DFT results

DFT (PBEsol) gives two-layer pseudowollastonite (CaSiO3) (biaxially strained by -1% in the (001) plane) a strain-induced change in total energy of 0.932 meV/atom and a mean in-plane stress σ_∥ (positive = tensile) of -1.153 GPa.
PET-OMat-S (machine-learned potential) gives tetragonal Ni2Cu2Al (#139) (biaxially strained by +2% in the (001) plane) a strain-induced change in total energy of 0.910 meV/atom and a mean in-plane stress σ_∥ (positive = tensile) of 0.743 GPa.
MACE-MPA-0 (machine-learned potential) predicts that tetragonal AgNi2VS4 (#111) (ε_[110] = +2.4%, uniaxial) has a strain-induced change in total energy of 1.582 meV/atom and a σ (uniaxial, tension positive) of 1.081 GPa.
vdW-DF2 predicts that rhombohedral SrLaPSe (#160) ((0001)-plane biaxial strain: +1.6%, cell clamped out of plane) has a strain-induced change in total energy of 5.835 meV/atom and a mean in-plane stress σ_∥ (positive = tensile) of 1.803 GPa.
PET-OMAD-S (machine-learned potential) gives rhombohedral Sb (biaxially strained by +3% in the (10-10) plane) a strain-induced change in total energy of 10.38 meV/atom and a mean in-plane stress σ_∥ (positive = tensile) of 1.668 GPa.
DFT (PBEsol) gives monoclinic ordered Hg0.25Zn0.5Cd0.25S0.25Se0.75 (#8) (biaxially strained by +1.5% in the (001) plane) a strain-induced change in total energy of 2.525 meV/atom and a mean in-plane stress σ_∥ (positive = tensile) of 1.100 GPa.
GFN1-xTB (tight binding) gives orthorhombic ordered Sn0.25Si0.75 (#59) (ε_[010] = -1.5%, uniaxial) a strain-induced change in total energy of 1.662 meV/atom and a σ (uniaxial, tension positive) of -1.482 GPa.
PET-OMat-S (machine-learned potential) gives trigonal CsLiZnF6 (#149) (strained +3% in shear between [11-20] and [1-100]) a strain-induced change in total energy of 0.503 meV/atom and a σ_shear of 0.297 GPa.